Calculated properties

monoclinic-phase ZrO$_{2}$(001) hydroxylated to 7.5 bridging OH per nm², etch step *Zr + *OH + HF(g) + H2O(g) → *Zr-F + H2O(g) + H2O(g) (HF turning OH into H2O, with H2O as the proton's relay), cell area 1.07 nm²; RPBE//r2SCAN+rVV10 (remark: not checked against measurements; a better way to the gas may need less); E$_{des}$ (both gaseous products together): 0.08 eV
β-Si$_{3}$N$_{4}$(10$\bar{1}$0) slab capped with 4.5 NH$_{2}$/nm² and 4.5 NH/nm², etch step (*N)3Si(NH2) + HF(g) + H2O(g) → (*N)3SiF + H2O(g) + NH3(g) (HF replacing NH2, with H2O as the proton's relay), cell area 1.32 nm²; HSE06-D3(BJ)//r2SCAN+rVV10 with a CCSD(T) cluster correction (remark: not checked against measurements; a better way to the gas may need less); E$_{des}$ (both gaseous products together): 1.03 eV
H-terminated Ge(111) (one H per surface Ge atom), etch step (*Ge)GeF3 + HF(g) + HF(g) → *GeH + GeF4(g) + HF(g) (HF breaking the last Ge-Ge back bond, with a second HF as the proton's relay; once the site has reacted with 2 HF), cell area 1.25 nm²; RPBE//r2SCAN+rVV10 (remark: not checked against measurements; a better way to the gas may need less; may include the relief of strain in an etched pit; other bonds change too; the product probably lies well above its usual form); E$_{des}$ (both gaseous products together): -0.28 eV